r2SCAN-D4/SMD//B3LYP-D4 predicts that the aqueous oxidation of the In-N bond of In(OH)2(H2O)-NH2 (a cluster model of InN) by H2O2 (3 further explicit waters, etchant at 1 mol/L, multistep oxidation) (remark: this method missed its lab check; includes the metal's uptake of water; the metal may hold too few waters) has a Gibbs free energy of the reactant complex relative to the separated reactants at 25 °C of -21.4 kJ/mol, a Gibbs free energy of the first transition state (In-O bond formation) relative to the separated reactants at 25 °C of 12.1 kJ/mol, an intermediate free energy referenced to the free reactants (bond not yet broken, entering group other than water bonded to the metal, 25 °C) of -24.3 kJ/mol, a Gibbs energy of the second transition state relative to the separated reactants (In-O forms, N-O forms, In-N breaks and O-O breaks, 25 °C) of 78.9 kJ/mol and a relative Gibbs energy of the post-reaction complex (25 °C, separated reactants as zero) of -93.6 kJ/mol.
LC-ωPBE-D3(BJ)/SMD//B3LYP-D4 predicts that the aqueous cleavage of the Sn-O bond of Sn(OH)3-OSi(OH)3 (a cluster model of a silicate of Sn) by HF with H3O⁺ (3 further explicit waters, etchant at 1 mol/L, its parts already together, a path on which the metal first binds the new group) (remark: this method missed its lab check; includes the metal's uptake of water; the metal may hold too few waters; forms with a further bridge, which can be much lower, were left out) has a Gibbs free energy of the reactant complex relative to the separated reactants at 25 °C of -56.1 kJ/mol, a Gibbs free energy of the first transition state (Sn-F bond formation) relative to the separated reactants at 25 °C of -10.3 kJ/mol, a G(first intermediate) − G(separated reactants) at 25 °C (intermediate with the bond intact and a new non-water group on the metal) of -88.8 kJ/mol, a ΔG(IM2) relative to isolated reactants (bond unbroken, new metal-bound group other than H₂O, T = 25 °C) of -56.2 kJ/mol, a ΔG(TS3, Sn–O cleavage) vs. separated reactants at 25 °C of -18.8 kJ/mol and a relative Gibbs energy of the post-reaction complex (25 °C, separated reactants as zero) of -59.5 kJ/mol.
r2SCAN-D4/SMD//B3LYP-D4 gives acid hydrolysis of the Si–O bond in the SiO₂ cluster model Si(OH)₂F-OSiH₃ by aqueous H₃O⁺ (no further explicit waters, etchant at 1 mol/L, associative path) (remark: this method missed its lab check; with so few waters the separated reactants lie too high, so the etchant seems too reactive) a Gibbs free energy of the reactant complex relative to the separated reactants at 25 °C of 2.7 kJ/mol, a Gibbs energy of activation for TS1 measured from the separated reactants (Si-O formation and H transfer, 25 °C) of 85.2 kJ/mol, a ΔG(INT) vs. separated reactants (adduct, 25 °C) of 55.7 kJ/mol, a Gibbs free energy change ΔG on going from the separated reactants to the second TS (Si–O scission) at 25 °C of 81.3 kJ/mol and a relative Gibbs energy of the post-reaction complex (25 °C, separated reactants as zero) of 39.6 kJ/mol.
PBE0-D3(BJ)/SMD//B3LYP-D4 gives ethylenediamine-assisted hydrolysis of the Si–C bond in the low-k organosilicate cluster model SiF₃–CH₃ in aqueous solution (3 additional explicit water molecules, 1 M etchant, associative mechanism) (remark: this method missed its lab check) a Gibbs free energy of the reactant complex relative to the separated reactants at 25 °C of 31.1 kJ/mol, a Gibbs free energy at 25 °C of adduct intermediate Int1 referenced to the infinitely separated reactants of -21.2 kJ/mol, a ΔG(separated reactants → TS2) for Si–O bond formation with transfer of H at 25 °C of 27.2 kJ/mol, a free energy of intermediate 2 (an adduct) with respect to the isolated reactants at 25 °C of 26.7 kJ/mol, a Gibbs energy of the third transition state relative to the separated reactants (Si-C breaks and H transfer, 25 °C) of 116.4 kJ/mol and a relative Gibbs energy of the post-reaction complex (25 °C, separated reactants as zero) of -111.4 kJ/mol.
ωB97M-V/C-PCM//B3LYP-D4 predicts that the aqueous cleavage of the Si-N bond of Si(OH)3-N(SiH3)2 (a cluster model of silicon nitride) by H3PO4 with H3O⁺ (3 further explicit waters, etchant at 1 mol/L, its parts already together, associative path) (remark: this method missed its lab check) has a Gibbs free energy of the reactant complex relative to the separated reactants at 25 °C of 14.8 kJ/mol, a Gibbs free energy of the first transition state (Si-O bond formation) relative to the separated reactants at 25 °C of 41.4 kJ/mol, a ΔG(INT) vs. separated reactants (adduct, 25 °C) of 17.7 kJ/mol, a Gibbs free energy change ΔG on going from the separated reactants to the second TS (Si–N scission) at 25 °C of 32.6 kJ/mol and a relative Gibbs energy of the post-reaction complex (25 °C, separated reactants as zero) of -27.7 kJ/mol.
LC-ωPBE-D3(BJ)/SMD//B3LYP-D4 predicts that the aqueous-phase reaction of F⁻ with SiH₂(OH)-SiH₂OH (Si cluster model) that breaks the Si-Si bond (3 additional explicit water molecules, 1 M etchant, associative mechanism) (remark: this method missed its lab check) has a Gibbs free energy of the reactant complex relative to the separated reactants at 25 °C of 16.0 kJ/mol, a Gibbs free energy of the first transition state (Si-F bond formation) relative to the separated reactants at 25 °C of 41.7 kJ/mol, a Gibbs free energy at 25 °C of adduct intermediate Int1 referenced to the infinitely separated reactants of 32.8 kJ/mol, a relative Gibbs energy of TS2 (Si-Si cleavage, 25 °C, separated reactants = 0) of 85.5 kJ/mol, a Gibbs free energy change at 25 °C from the separated reactants to the second intermediate, with the bond broken and a new group bonded to the central atom of 75.2 kJ/mol and a relative Gibbs energy of the post-reaction complex (25 °C, separated reactants as zero) of -74.1 kJ/mol.
DLPNO-CCSD(T)/CBS//B3LYP-D4 plus ωB97M-V/SMD solvation gives B(OH)₂–NHSiH₃ + H2O (aqueous B–N cleavage, SiBN cluster model) (associative mechanism, in pure water, 3 extra water molecules treated explicitly) (remark: this method missed its lab check) a Gibbs free energy of the reactant complex relative to the separated reactants at 25 °C of 15.3 kJ/mol, a Gibbs free energy at 25 °C of adduct intermediate Int1 referenced to the infinitely separated reactants of 72.1 kJ/mol, a ΔG(TS2, 3 H transfers) vs. separated reactants at 25 °C of 96.1 kJ/mol, a free energy of intermediate 2 (an adduct) with respect to the isolated reactants at 25 °C of 24.3 kJ/mol, a ΔG(TS3, B–N cleavage) vs. separated reactants at 25 °C of 34.1 kJ/mol and a relative Gibbs energy of the post-reaction complex (25 °C, separated reactants as zero) of 0.6 kJ/mol.
LC-ωPBE-D3(BJ)/SMD//B3LYP-D4 gives the aqueous H₂O₂ etch step on an oxidized Nb nitride surface (cluster NbO(OH)₂-NHNbO(OH)₂, Nb-N bond broken, O-O bond kept) (extra explicit waters: 3, etchant: 1 M, path: new group binds to the metal first) (remark: this method missed its lab check; includes the metal's uptake of water; the metal may hold too few waters; forms with a further bridge, which can be much lower, were left out) a Gibbs free energy of the reactant complex relative to the separated reactants at 25 °C of -57.3 kJ/mol, a Gibbs free energy of the first transition state (Nb-O bond formation) relative to the separated reactants at 25 °C of -53.5 kJ/mol, a G(first intermediate) − G(separated reactants) at 25 °C (intermediate with the bond intact and a new non-water group on the metal) of -63.4 kJ/mol, a ΔG(IM2) relative to isolated reactants (bond unbroken, new metal-bound group other than H₂O, T = 25 °C) of -45.0 kJ/mol and a relative Gibbs energy of the post-reaction complex (25 °C, separated reactants as zero) of -144.6 kJ/mol.
DLPNO-CCSD(T)/CBS//B3LYP-D4 plus ωB97M-V/SMD solvation gives Si–N bond cleavage in SiH(NH₂)₂–NHSiH₃ (cluster model of H-rich nitride or polysilazane) by HF in aqueous solution (3 additional explicit water molecules, 1 M etchant, associative mechanism) (remark: this method missed its lab check) a Gibbs free energy of the reactant complex relative to the separated reactants at 25 °C of 13.0 kJ/mol, a Gibbs free energy of the first transition state (Si-F bond formation) relative to the separated reactants at 25 °C of 19.4 kJ/mol, a Gibbs free energy at 25 °C of adduct intermediate Int1 referenced to the infinitely separated reactants of -48.7 kJ/mol, a free energy of intermediate 2 (an adduct) with respect to the isolated reactants at 25 °C of 2.7 kJ/mol, a free energy of the third transition state (Si–O bond forming, hydrogen transfer) with respect to the isolated reactants at 25 °C of 19.0 kJ/mol and a Gibbs energy ΔG at 25 °C of the third intermediate (an adduct) referenced to infinitely separated reactants of -61.2 kJ/mol.
r2SCAN-D4/SMD//B3LYP-D4 predicts that the aqueous cleavage of the Si-C bond of Si(OSiH3)3-CH3 (a cluster model of a low-k organosilicate) by H3PO4 (3 further explicit waters, etchant at 1 mol/L, direct path with no adduct) (remark: this method missed its lab check) has a Gibbs free energy of the reactant complex relative to the separated reactants at 25 °C of 26.8 kJ/mol, a Gibbs energy of the transition state relative to the separated reactants (Si-O forms, Si-C breaks and 2 H transfers, 25 °C) of 175.5 kJ/mol and a relative Gibbs energy of the post-reaction complex (25 °C, separated reactants as zero) of -73.1 kJ/mol.
PBE0-D3(BJ)/SMD//B3LYP-D4 gives the aqueous Y(OH)F(H₂O)-OY(OH)₂(H₂O) + HF + H₃O⁺ reaction (Y–O cleavage, Y₂O₃ cluster model) (3 additional explicit water molecules, 1 M preassociated etchant, incoming ligand binds to the metal first) (remark: this method missed its lab check; includes the metal's uptake of water; the metal may hold too few waters; forms with a further bridge, which can be much lower, were left out) a Gibbs free energy of the reactant complex relative to the separated reactants at 25 °C of -158.8 kJ/mol, a Gibbs free energy of the first transition state (Y-F bond formation) relative to the separated reactants at 25 °C of -151.9 kJ/mol, an intermediate free energy referenced to the free reactants (bond not yet broken, entering group other than water bonded to the metal, 25 °C) of -201.5 kJ/mol and a relative Gibbs energy of the post-reaction complex (25 °C, separated reactants as zero) of -161.8 kJ/mol.
ωB97M-V/C-PCM//B3LYP-D4 predicts that aqueous-phase scission of the silicon–oxygen bond in SiF₃-OSi(OH)F₂ (a molecular model for SiO₂) by the OH⁻ ion (3 additional explicit water molecules, 1 M etchant, associative mechanism) (remark: this method missed its lab check) has a Gibbs free energy of the reactant complex relative to the separated reactants at 25 °C of -47.5 kJ/mol, a Gibbs free energy at 25 °C of adduct intermediate Int1 referenced to the infinitely separated reactants of -62.1 kJ/mol, a ΔG(TS2, 3 H transfers) vs. separated reactants at 25 °C of -54.0 kJ/mol, a free energy of intermediate 2 (an adduct) with respect to the isolated reactants at 25 °C of -108.1 kJ/mol, a ΔG(TS3, Si–O formation) vs. separated reactants at 25 °C of -79.6 kJ/mol and a Gibbs energy ΔG at 25 °C of the third intermediate (an adduct) referenced to infinitely separated reactants of -84.3 kJ/mol.
ωB97M-V/SMD//B3LYP-D4 predicts that the aqueous cleavage of the Si-N bond of SiCl(OH)2-NHSiH3 (a cluster model of nitride with leftover Cl) by HF with H3O⁺ (microsolvated by 3 additional H2O, c(preassociated etchant) = 1 mol/L, associative path) (remark: this method missed its lab check) has a Gibbs free energy of the reactant complex relative to the separated reactants at 25 °C of 23.6 kJ/mol, a Gibbs free energy of the first transition state (Si-F bond formation) relative to the separated reactants at 25 °C of 44.4 kJ/mol, a ΔG(INT) vs. separated reactants (adduct, 25 °C) of -27.8 kJ/mol, a Gibbs free energy change ΔG on going from the separated reactants to the second TS (Si–N scission) at 25 °C of 3.8 kJ/mol and a relative Gibbs energy of the post-reaction complex (25 °C, separated reactants as zero) of -60.5 kJ/mol.
r2SCAN-D4/SMD//B3LYP-D4 predicts that the aqueous cleavage of the Si-H bond of Si(GeH3)(SiH3)2-H (a cluster model of SiGe) by OH⁻ (3 further explicit waters, etchant at 1 mol/L, associative path) (remark: this method missed its lab check) has a Gibbs free energy of the reactant complex relative to the separated reactants at 25 °C of 31.1 kJ/mol, a Gibbs free energy of the first transition state (Si-O bond formation) relative to the separated reactants at 25 °C of 53.4 kJ/mol, a ΔG(INT) vs. separated reactants (adduct, 25 °C) of 27.8 kJ/mol, a Gibbs free energy of TS2 (Si–H bond cleavage with H transfer) relative to the separated reactants at 25 °C of 77.2 kJ/mol and a relative Gibbs energy of the post-reaction complex (25 °C, separated reactants as zero) of -56.2 kJ/mol.
ωB97M-V/C-PCM//B3LYP-D4 gives GeH₂(OH)–SiH₃ + H2O (aqueous Ge–Si cleavage, SiGe cluster model) (model with 3 extra explicit waters, reacting directly in pure water without forming an adduct) (remark: this method missed its lab check) a Gibbs free energy of the reactant complex relative to the separated reactants at 25 °C of 13.5 kJ/mol, a Gibbs free energy of the first transition state (Ge–O formation, Ge–Si cleavage and H transfer) relative to the separated reactants at 25 °C of 177.4 kJ/mol, a Gibbs free energy change from the separated reactants to the bond-cleaved intermediate bearing a new group on the central atom at 25 °C of 162.9 kJ/mol and a relative Gibbs energy of the post-reaction complex (25 °C, separated reactants as zero) of -2.8 kJ/mol.
ωB97M-V/C-PCM//B3LYP-D4 predicts that the aqueous cleavage of the Ge-Ge bond of GeH2(GeH3)-GeH3 (a cluster model of germanium) by HF2⁻ (3 further explicit waters, etchant at 1 mol/L, direct path with no adduct) (remark: this method missed its lab check) has a Gibbs free energy of the reactant complex relative to the separated reactants at 25 °C of 41.6 kJ/mol, a Gibbs energy of the transition state relative to the separated reactants (Ge-F forms, Ge-Ge breaks and H transfer, 25 °C) of 156.2 kJ/mol and a relative Gibbs energy of the post-reaction complex (25 °C, separated reactants as zero) of 37.4 kJ/mol.
PBE0-D3(BJ)/SMD//B3LYP-D4 predicts that the aqueous cleavage of the Si-Si bond of Si(OH)-Si at a corner of a ten-atom cage cut from silicon and capped with H, as on a (111) face (a cluster model of silicon) by water (associative mechanism, in pure water, 3 extra water molecules treated explicitly) (remark: this method missed its lab check) has a Gibbs free energy of the reactant complex relative to the separated reactants at 25 °C of 9.3 kJ/mol, a Gibbs free energy at 25 °C of adduct intermediate Int1 referenced to the infinitely separated reactants of 85.0 kJ/mol, a Gibbs free energy change at 25 °C from the separated reactants to the second intermediate, with the bond broken and a new group bonded to the central atom of 101.2 kJ/mol and a relative Gibbs energy of the post-reaction complex (25 °C, separated reactants as zero) of -39.9 kJ/mol.
LC-ωPBE-D3(BJ)/SMD//B3LYP-D4 gives the aqueous wet-etch step in which two HF together break the Hf-O bond of the HfO₂ model Hf(OH)₃-OHf(OH)₃ (3 additional explicit water molecules, 1 M preassociated etchant, incoming ligand binds to the metal first) (remark: this method missed its lab check; includes the metal's uptake of water; the metal may hold too few waters; forms with a further bridge, which can be much lower, were left out) a Gibbs free energy of the reactant complex relative to the separated reactants at 25 °C of -96.3 kJ/mol, a Gibbs energy of activation for TS1 measured from the separated reactants (Hf-F formation and H transfer, 25 °C) of -90.6 kJ/mol, a G(first intermediate) − G(separated reactants) at 25 °C (intermediate with the bond intact and a new non-water group on the metal) of -167.3 kJ/mol, a Gibbs free energy of TS2 (Hf–F bond formation and 2 H transfers) relative to the separated reactants at 25 °C of -116.3 kJ/mol, a ΔG(IM2) relative to isolated reactants (bond unbroken, new metal-bound group other than H₂O, T = 25 °C) of -209.0 kJ/mol and a free energy at 25 °C of the third activated complex (2 hydrogen transfers) with the separated reactants taken as zero of -152.3 kJ/mol.
PBE0-D3(BJ)/SMD//B3LYP-D4 predicts that the acid hydrolysis of the Si-O bond in Si(OH)F₂-OH by aqueous H₃O⁺ (3 additional explicit water molecules, 1 M etchant, associative mechanism) (remark: this method missed its lab check; probably too high, as the hydronium must stay beside the bond) has a Gibbs free energy of the reactant complex relative to the separated reactants at 25 °C of 22.6 kJ/mol, a Gibbs free energy of the first transition state (Si-O bond formation) relative to the separated reactants at 25 °C of 60.1 kJ/mol, a Gibbs free energy at 25 °C of adduct intermediate Int1 referenced to the infinitely separated reactants of 50.0 kJ/mol, a free energy of intermediate 2 (an adduct) with respect to the isolated reactants at 25 °C of 54.6 kJ/mol, a Gibbs energy ΔG at 25 °C of the third intermediate (an adduct) referenced to infinitely separated reactants of 51.0 kJ/mol and a relative Gibbs energy of TS4 (Si-O bond breaking, 25 °C, separated reactants set to zero) of 61.5 kJ/mol.
ωB97M-V/SMD//B3LYP-D4 predicts that Si–O bond cleavage in Si(OH)₃-OGe(OH)₃ (a cluster model of SiGe oxide) by aqueous HF₂⁻ (3 additional explicit water molecules, 1 M etchant, associative mechanism) (remark: this method missed its lab check) has a Gibbs free energy of the reactant complex relative to the separated reactants at 25 °C of 4.8 kJ/mol, a Gibbs energy of activation for TS1 measured from the separated reactants (Si-F formation and H transfer, 25 °C) of 42.6 kJ/mol, a Gibbs free energy at 25 °C of adduct intermediate Int1 referenced to the infinitely separated reactants of 14.3 kJ/mol, a Gibbs free energy change from the isolated reactants to the second transition state (hydrogen transfer) at 25 °C of 30.6 kJ/mol, a free energy of intermediate 2 (an adduct) with respect to the isolated reactants at 25 °C of 25.6 kJ/mol and a ΔG(TS3, Si–O cleavage) vs. separated reactants at 25 °C of 28.5 kJ/mol.
ωB97M-V/C-PCM//B3LYP-D4 predicts that the oxidation of the Ge–H bond in the germanium cluster model Ge(GeH₃)(OH)₂-H by HO₂⁻ in water (3 additional explicit water molecules, 1 M etchant, stepwise oxidation) (remark: this method missed its lab check) has a Gibbs free energy of the reactant complex relative to the separated reactants at 25 °C of 6.6 kJ/mol, a Gibbs energy of activation for TS1 measured from the separated reactants (Ge-O formation and H transfer, 25 °C) of 15.6 kJ/mol, a ΔG(INT) vs. separated reactants (adduct, 25 °C) of 1.1 kJ/mol and a relative Gibbs energy of the post-reaction complex (25 °C, separated reactants as zero) of -372.4 kJ/mol.
ωB97M-V/C-PCM//B3LYP-D4 predicts that acid hydrolysis of the Zr–O bond in the ZrO₂ cluster model ZrF₃-OZr(OH)₃ by aqueous H₃O⁺ (1 M etchant, +3 explicit H2O, hydrolytic cleavage) (remark: this method missed its lab check; includes the metal's uptake of water; the metal may hold too few waters; forms with a further bridge, which can be much lower, were left out) has a Gibbs free energy of the reactant complex relative to the separated reactants at 25 °C of -155.0 kJ/mol, a Gibbs energy of activation Δ‡G from separated reactants (zirconium–oxygen bond cleavage, T = 25 °C) of -100.5 kJ/mol and a relative Gibbs energy of the post-reaction complex (25 °C, separated reactants as zero) of -117.1 kJ/mol.
r2SCAN-D4/SMD//B3LYP-D4 predicts that acid hydrolysis of the Ta–O bond in the Ta₂O₅ cluster model TaO(OH)₂-OTaO(OH)₂ by aqueous H₃O⁺ (no further explicit waters, etchant at 1 mol/L, hydrolysis) (remark: this method missed its lab check; includes the metal's uptake of water; the metal may hold too few waters; with so few waters the separated reactants lie too high, so the etchant seems too reactive; forms with a further bridge, which can be much lower, were left out) has a Gibbs free energy of the reactant complex relative to the separated reactants at 25 °C of -68.2 kJ/mol, a Gibbs energy of activation Δ‡G from separated reactants (tantalum–oxygen bond cleavage, T = 25 °C) of -11.3 kJ/mol and a relative Gibbs energy of the post-reaction complex (25 °C, separated reactants as zero) of -21.0 kJ/mol.
PBE0-D3(BJ)/SMD//B3LYP-D4 predicts that the aqueous oxidation of the Si-Si bond of SiH2(OH)-Si(SiH3)2GeH3 (a cluster model of SiGe) by peracetic acid (3 additional explicit water molecules, 1 M etchant, stepwise oxidation) (remark: this method missed its lab check) has a Gibbs free energy of the reactant complex relative to the separated reactants at 25 °C of 17.4 kJ/mol, a Gibbs energy of activation for TS1 measured from the separated reactants (Si-O formation and H transfer, 25 °C) of 81.4 kJ/mol, a ΔG(INT) vs. separated reactants (adduct, 25 °C) of 65.0 kJ/mol, a Gibbs free energy change from the free reactants to the second transition state (Si–O bond forms as the Si–Si and O–O bonds break) at 25 °C of 70.5 kJ/mol and a relative Gibbs energy of the post-reaction complex (25 °C, separated reactants as zero) of -465.1 kJ/mol.
ωB97M-V/SMD//B3LYP-D4 gives the aqueous cleavage of the Ge-Si bond of Ge(SiH3)(OH)2-SiH3 (a cluster model of SiGe) by F⁻ (3 further explicit waters, etchant at 1 mol/L, associative path) (remark: this method missed its lab check) a Gibbs free energy of the reactant complex relative to the separated reactants at 25 °C of 25.8 kJ/mol, a Gibbs free energy of the first transition state (Ge-F bond formation) relative to the separated reactants at 25 °C of 46.5 kJ/mol, a Gibbs free energy at 25 °C of adduct intermediate Int1 referenced to the infinitely separated reactants of 36.8 kJ/mol, a Gibbs free energy change ΔG on going from the separated reactants to the second TS (Ge–Si scission) at 25 °C of 121.9 kJ/mol, a Gibbs free energy change at 25 °C from the separated reactants to the second intermediate, with the bond broken and a new group bonded to the central atom of 116.9 kJ/mol and a G_rel of the 3rd TS (H transfer, T = 25 °C, zero at separated reactants) of 124.6 kJ/mol.
r2SCAN-D4/SMD//B3LYP-D4 gives the silicon nitride wet-etch step in which water, aided by HF, cleaves the Si-N bond of the model cluster Si(OH)₃-NH₂ in aqueous solution (3 additional explicit water molecules, 1 M etchant, associative mechanism) (remark: this method missed its lab check) a Gibbs free energy of the reactant complex relative to the separated reactants at 25 °C of -10.9 kJ/mol, a Gibbs free energy of the first transition state (Si-O bond formation) relative to the separated reactants at 25 °C of 4.8 kJ/mol, a ΔG(INT) vs. separated reactants (adduct, 25 °C) of -12.7 kJ/mol, a G_rel of transition state 2 (H transfer and Si–N bond rupture, 25 °C, zero at the isolated reactants) of 2.7 kJ/mol and a relative Gibbs energy of the post-reaction complex (25 °C, separated reactants as zero) of -72.7 kJ/mol.
PBE0-D3(BJ)/SMD//B3LYP-D4 predicts that the aqueous cleavage of the Si-N bond of Si(SiH3)(NH2)2-NHSiH3 (a cluster model of silicon-rich nitride) by acid hydrolysis with H3O⁺ (3 additional explicit water molecules, 1 M etchant, associative mechanism) (remark: this method missed its lab check) has a Gibbs free energy of the reactant complex relative to the separated reactants at 25 °C of -20.4 kJ/mol, a Gibbs free energy of the first transition state (Si-O bond formation) relative to the separated reactants at 25 °C of 2.1 kJ/mol, a Gibbs free energy at 25 °C of adduct intermediate Int1 referenced to the infinitely separated reactants of -17.1 kJ/mol, a free energy of intermediate 2 (an adduct) with respect to the isolated reactants at 25 °C of -1.8 kJ/mol, a Gibbs energy ΔG at 25 °C of the third intermediate (an adduct) referenced to infinitely separated reactants of -43.5 kJ/mol and a relative Gibbs energy of the post-reaction complex (25 °C, separated reactants as zero) of -92.5 kJ/mol.
LC-ωPBE-D3(BJ)/SMD//B3LYP-D4 predicts that aqueous-phase Si–F bond scission in Si(OH)₃-F by water (aided by HF) (3 additional explicit water molecules, 1 M etchant, associative mechanism) (remark: this method missed its lab check) has a Gibbs free energy of the reactant complex relative to the separated reactants at 25 °C of 21.3 kJ/mol, a Gibbs free energy of the first transition state (Si-O bond formation and 3 H transfers) relative to the separated reactants at 25 °C of 56.9 kJ/mol, a ΔG(INT) vs. separated reactants (adduct, 25 °C) of 50.9 kJ/mol, a G_rel of transition state 2 (H transfer and Si–F bond rupture, 25 °C, zero at the isolated reactants) of 76.3 kJ/mol and a relative Gibbs energy of the post-reaction complex (25 °C, separated reactants as zero) of 37.4 kJ/mol.
ωB97M-V/SMD//B3LYP-D4 predicts that the aqueous oxidation of the Ge-H bond of GeH(GeH3)2-H (a cluster model of germanium) by HO2⁻ (2 further explicit waters, etchant at 1 mol/L, one-step oxidation) (remark: this method missed its lab check) has a Gibbs free energy of the reactant complex relative to the separated reactants at 25 °C of 26.7 kJ/mol and a relative Gibbs energy of the post-reaction complex (25 °C, separated reactants as zero) of -331.0 kJ/mol.
LC-ωPBE-D3(BJ)/SMD//B3LYP-D4 gives the aqueous cleavage of the Hf-O bond of Hf(OH)3-OTi(OH)3 (a cluster model of doped or mixed HfO2) by HCl (3 additional explicit water molecules, 1 M preassociated etchant, incoming ligand binds to the metal first) (remark: this method missed its lab check; includes the metal's uptake of water; the metal may hold too few waters; forms with a further bridge, which can be much lower, were left out) a Gibbs free energy of the reactant complex relative to the separated reactants at 25 °C of -89.4 kJ/mol, a Gibbs free energy of the first transition state (Hf-Cl bond formation) relative to the separated reactants at 25 °C of -50.4 kJ/mol, a G(first intermediate) − G(separated reactants) at 25 °C (intermediate with the bond intact and a new non-water group on the metal) of -88.0 kJ/mol, a Gibbs free energy change from the isolated reactants to the second transition state (hydrogen transfer) at 25 °C of -43.9 kJ/mol, a ΔG(IM2) relative to isolated reactants (bond unbroken, new metal-bound group other than H₂O, T = 25 °C) of -65.3 kJ/mol and a ΔG(TS3, Hf–O cleavage) vs. separated reactants at 25 °C of -11.3 kJ/mol.
ωB97M-V/SMD//B3LYP-D4 predicts that aqueous-phase Si–O bond scission in the SiO₂ model cluster Si(OSiH₃)₂F-OSiH₃ by H2O with the assistance of ethylenediamine (EDA) (3 additional explicit water molecules, 1 M etchant, associative mechanism) (remark: this method missed its lab check) has a Gibbs free energy of the reactant complex relative to the separated reactants at 25 °C of 35.2 kJ/mol, a Gibbs energy of activation for TS1 measured from the separated reactants (Si-O formation and H transfer, 25 °C) of 40.1 kJ/mol, a Gibbs free energy at 25 °C of adduct intermediate Int1 referenced to the infinitely separated reactants of -7.0 kJ/mol, a free energy of intermediate 2 (an adduct) with respect to the isolated reactants at 25 °C of 18.9 kJ/mol, a ΔG(TS3, Si–O cleavage) vs. separated reactants at 25 °C of 35.2 kJ/mol and a relative Gibbs energy of the post-reaction complex (25 °C, separated reactants as zero) of 9.6 kJ/mol.
r2SCAN-D4/SMD//B3LYP-D4 predicts that the attack of H₃PO₄(aq) that breaks the Si–N bond of Si(OH)₃-NH₂ (a cluster representing silicon nitride) (2 additional explicit water molecules, 1 M etchant, associative mechanism) (remark: this method missed its lab check) has a Gibbs free energy of the reactant complex relative to the separated reactants at 25 °C of -25.5 kJ/mol, a Gibbs free energy of the first transition state (Si-O bond formation) relative to the separated reactants at 25 °C of -13.0 kJ/mol, a ΔG(INT) vs. separated reactants (adduct, 25 °C) of -42.4 kJ/mol, a Gibbs free energy change ΔG on going from the separated reactants to the second TS (Si–N scission) at 25 °C of -15.3 kJ/mol and a relative Gibbs energy of the post-reaction complex (25 °C, separated reactants as zero) of -80.4 kJ/mol.